- ferroelectric LiTaO3 (R3c, No. 161), N_O center, using elemental reference phases for the atomic chemical potentials: r²SCAN with HSE06 band edges (remark: not checked against measurements) defect formation energy with E_F halfway between the VBM and CBM 4.79 eV, stable charge state q at midgap E_F -1 e
- SiO2 on Si3N4, Si atom (bonded to 4 O at 1.61 to 1.63 Å; 5.8 Å into the amorphous SiO2 from the interface) in a stack: r²SCAN ΔSCF on HSE06 geometries (remark: atoms' shifts narrowly missed their lab check; one small model of the interface; the frozen core made Si's shifts 12% too large in test molecules; includes this model's interface dipole) ΔE_B(Si 2p) referenced to the average line position inside the a-Si3N4 layer 1.72 eV
- N on O's site in amorphous In-Ga oxide (In:Ga = 1:1), at an O site originally bonded to Ga at 1.83 Å, In at 2.09 Å, In at 2.10 Å, Fermi level at the conduction band minimum, against ½N2 and ½O2: r2SCAN (remark: a learned potential made the glass; not checked against measurements, and a related check on crystals missed; a single hole may be bound too weakly; one site in one model) formation energy in charge state 0 4.61 eV
- SiBr4/C54-TiSi2(001) adsorption system with a bare substrate, coverage 0.64 per nm², reacted: split into SiBr2 (on Si and Ti) and 2 × Br (on Ti), 2 Br-Si bonds opened: rev-vdW-DF2 (remark: not checked against measurements; the thin slab distorts; the surface is metastable, as it has a lower form; other products may be lower) reactive adsorption energy from the gas (negative if exothermic) -4.27 eV
- displacement of 2 H2O from [In(C2H4NO2)(H2O)4]²⁺(aq) by C2H4NO2⁻(aq) to form [In(C2H4NO2)2(H2O)2]⁺(aq), ligand, in any protonation state: glycinate: LC-ωPBE-D3(BJ)/SMD//B3LYP-D4 with no outer waters (remark: the same calculation in ωB97M-V/SMD missed its lab check; the method's mean absolute error on like measurements is 8.8 log units) decadic logarithm of the complexation constant at 25 °C 17.6
- amorphous InGaZnO4 generated with a cooling rate of 270 K/ps, O atom (bonded to 1 Ga and 2 Zn; 3.42 Å from the defect) at an O vacancy holding two H (charge +2; as one H on metal and a hydroxyl; the missing O was bonded to 2 In and 2 Ga; nearest metals Ga at 1.8 Å, In at 2.0 Å, Ga at 2.4 Å, In at 2.6 Å and In at 3.7 Å): r2SCAN (remark: such values missed their lab check; a learned potential made the glass) oxygen-17 quadrupolar coupling C_Q 5.40 MHz, quadrupolar asymmetry parameter η_Q 0.43
- nitrogen at the coincidence-lattice interface between Ru(0001) and the Si-terminated (111) face of cubic 3C-SiC, 1 solute per 0.76 nm², 4:3 surface unit cell match, twist angle 30°, SiC strain 1.4% and 1.4%: PBEsol (remark: the same calculation in r2SCAN missed its lab check; an idealized interface, with no sites tried inside the SiC) Rice-Wang ΔW_sep per solute, solute retained on the cleaved Ru surface (< 0 embrittling) -1.39 eV
- a-InZnO (In:Zn = 1:1), In atom (bonded to 6 O; 2.82 Å from the defect) at interstitial H (charge -1; as a hydroxyl; nearest metals Zn at 2.5 Å, In at 2.6 Å, In at 2.7 Å, Zn at 2.8 Å and In at 2.8 Å): r2SCAN (remark: such values missed their lab check, which had only other elements; a learned potential made the glass; it may ionize in a larger cell; metals trap two of the electrons, and in HSE06 such forms are almost never as stable as charge +1; includes a lasting rearrangement of the glass) ¹¹⁵In quadrupolar coupling constant C_Q -93 MHz, quadrupolar asymmetry parameter η_Q 0.41
- In impurity at the Sigma 3 (112) symmetric tilt boundary about [1-10] in bcc Mo, 0.73 nm² per solute atom: r2SCAN (remark: only its sign was checked against measurements) solute-induced change in the work of separation per solute atom in the Rice-Wang model, lowest-energy site on either fracture surface (negative = embrittling) -2.06 eV, areal change in separation energy caused by the solute, for the most favorable site on either fracture surface -0.45 J/m^2
- Ni (Fm-3m), interstitial O at the 1/2⟨110⟩ edge dislocation, Burgers vector 1/2⟨110⟩, line along ⟨112⟩, glide plane (111), one defect per 8.7 Å of line: r²SCAN on RPBE geometries (remark: this method missed its lab check) segregation energy to the dislocation, sign chosen so that positive means attraction 1.47 eV
- gaseous [(GaBr3)2]⁻, doublet, rearranged, anion of: gallium tribromide dimer: ωB97X-D3(BJ) net charge on each Ga atom from Hirshfeld population analysis 0.21 e, net charge on each Br atom from Hirshfeld population analysis -0.24 e, per-atom Ga Hirshfeld spin population 0.26, per-atom Br Hirshfeld spin population 0.08
- pristine (-111) facet of m-ZrO2, C atom (bonded to 3 H and C; one of 4 alike) of intact adsorbed Hf(NEtMe)4, adsorbate coverage of 0.75 per nm²: r²SCAN ΔSCF on r²SCAN+rVV10 geometries (remark: not checked against measurements) C 1s core-level shift vs. C bound to 3 H and another C in gas-phase TEMAH -0.34 eV, initial-state part of the C 1s shift (relative to C bonded to 3 H and C in gaseous Hf(NEtMe)4) 0.51 eV, final-state (screening) part of the C 1s shift (relative to C bonded to 3 H and C in gaseous Hf(NEtMe)4) -0.85 eV
- the reaction CHCHO* → HCO* + CH* on Ir(111): harmonic transition-state theory on r²SCAN+rVV10//rev-vdW-DF2 (remark: the same calculation in rev-vdW-DF2 missed its lab check on barriers) decadic logarithm of the forward rate coefficient in s⁻¹ at 200 °C 7.2, decadic logarithm of the forward rate coefficient in s⁻¹ at 300 °C 8.2, decadic logarithm of the forward rate coefficient in s⁻¹ at 400 °C 8.9, log10 of the site-normalized backward rate constant in s⁻¹ at unit coverages, 300 °C 3.1
- single gas-phase pair of neutral Li and Hg atoms, zero of energy at infinitely separated atoms, lowest electronic state obtained: scalar-relativistic LDA (remark: not checked against measurements) interaction energy ΔE_int at 0.4 Å 763.2 eV, interaction energy ΔE_int at 0.45 Å 549.6 eV, interaction energy ΔE_int at 0.5 Å 404.7 eV, interaction energy ΔE_int at 0.6 Å 232.7 eV, interaction energy ΔE_int at 0.7 Å 141.8 eV, interaction energy ΔE_int at 0.8 Å 89.36 eV
- a-In–Ga–Zn–O with cation ratio In:Ga:Zn = 3:2:1, H atom (of a hydroxyl; nearest O at 0.973 and 2.28 Å; its O has Ga at 2.02 Å (which has 5 O), Zn at 2.19 Å (5 O), In at 2.34 Å (4 O)) at interstitial H (charge -1; as a hydroxyl; nearest metals Zn at 2.6 Å, Ga at 2.6 Å, In at 2.8 Å, Ga at 2.9 Å and Zn at 3.3 Å): LAK on r²SCAN geometries (remark: such values missed their lab check, which had only other elements; a learned potential made the glass; metals trap two of the electrons, and in HSE06 such forms are almost never as stable as charge +1; includes a lasting rearrangement of the glass) C_Q (e²qQ/h) of ²H 0.278 MHz, quadrupolar asymmetry parameter η_Q 0.01
- initially bare Si(100), with buckled dimers (p(2×2)), after adsorbing 3.4 HF per nm², 1.18 nm² cell: HSE06//r²SCAN+rVV10 (remark: r2SCAN+rVV10 missed its lab check on level shifts) ΔV_vac relative to the unmodified surface, referenced to the bulk-like potential in the slab interior 0.44 eV
- single gas-phase pair of neutral Cu and Br atoms, unrestricted formalism, lowest electronic state obtained: scalar-relativistic r²SCAN expectation value of S² at a separation of 2 Å 0.00
- gas-phase DEA channel CoF(OH) + e⁻ → CoF + OH⁻: ωB97M-V//ωB97X-D3(BJ) (remark: not checked against measurements; a ground state's spin is unsure; spin-contaminated) thermodynamic threshold energy at 0 K 2.51 eV
- MgO (Fm-3m), in tension along [110], other stresses relaxed: r2SCAN d(Mg–O) of the most stretched bond at tensile strain ε = 0% 2.098 angstrom, d(Mg–O) of the most stretched bond at tensile strain ε = 1% 2.108 angstrom, d(Mg–O) of the most stretched bond at tensile strain ε = 2.5% 2.123 angstrom, d(Mg–O) of the most stretched bond at tensile strain ε = 5% 2.150 angstrom, d(Mg–O) of the most stretched bond at tensile strain ε = 7.5% 2.178 angstrom, d(Mg–O) of the most stretched bond at tensile strain ε = 10% 2.207 angstrom
- amorphous CaMgSi2O6, reaction Mg-O + H2O → Mg-OH + H-O of one molecule with one Mg-O bond, at one 2.1 Å bond picked for a low transition state, with the attacked Mg bonded to 4 O, and the leaving O to 1 Si, 1 Mg and 2 Ca at angles of 92°, 97° and 110° to the bond: rev-vdW-DF2 on r²SCAN+rVV10 geometries (remark: not checked against measurements; a learned potential made the glass; other bonds change too; the search is unsure in glasses with a metal; includes a lasting rearrangement of the glass) encounter complex energy relative to the infinitely separated molecule and glass -0.54 eV
- Mo3 Si1 (Pm-3n, No. 223), anti-site disordering, long-range order parameter S = 0.50, with 1 fully ordered and 0 fully disordered: PBEsol d_min(Si–Si) 2.36 angstrom, shortest Si–Mo distance 2.37 angstrom, d_min(Mo–Mo) 2.39 angstrom
- gaseous IrO2F2⁻, singlet, anion of: difluorodioxoiridium: PBE0-D3(BJ)//ωB97X-D3(BJ) E_el(S = 1) − E_el(S = 0) 0.29 eV
- clean Ru(0001) versus hydroxylated monoclinic ZrO2(-111) with bridging OH at 4.5 per nm², initial uptake of bis(ethylcyclopentadienyl)ruthenium after the inhibitor bis(dimethylamino)dimethylsilane (100 Pa; a full layer wherever it stays), precursor supplied at 10 Pa: transition-state theory on optB88-vdW//r²SCAN+rVV10 (no better than guessing on published processes) (remark: r2SCAN+rVV10 missed its lab check on sticking probabilities; first steps on ideal surfaces, not a film's selectivity; this approach missed its lab check on selectivity; uptake on Ru(0001) is rough; uptake on ZrO2 may be too low) log10 of the ratio of the uptake rate on Ru(0001) to that on ZrO2 at 150 °C 60.8, log10 of the ratio of the uptake rate on Ru(0001) to that on ZrO2 at 250 °C 49.2
- clean TiN(100), reaction Mo(PhEt)2 → C16H19Mo* + H* (by C-H scission, on the surface's metal atoms; Mo(PhEt)2 = bis(ethylbenzene)molybdenum) at a full inhibitor layer of pyridine (bound by pyridine → C5H4N* + ½ H2; 4.5 per nm²), 1.78 nm² surface unit cell, gas-phase pressure of 10 Pa: transition-state theory on rev-vdW-DF2//r²SCAN+rVV10 (remark: not checked against measurements; its electronic state is in doubt; other bonds change too; the inhibitors move aside, over an unknown barrier; with estimated vibrations) Arrhenius activation energy referenced to the adsorbed state at 250 °C 2.49 eV, log10 of the first-order rate constant for reaction of the adsorbed species, in s⁻¹, at 250 °C -11.2, log10 k_r (reverse reaction, k_r in s⁻¹) at 250 °C -3.1